DFT results

formula & space group & method & result \\
\hline
MoTiC$_2$ & R$\bar{3}$m & r²SCAN+rVV10 & ΔH$_f$ -0.55 eV atom⁻¹ \\
Zn$_{11}$Rb (100) & I4$_1$/amd & RPBE & ΔE$_{ads}$ of undissociated CO$_2$ at the RPBE level -0.24 eV \\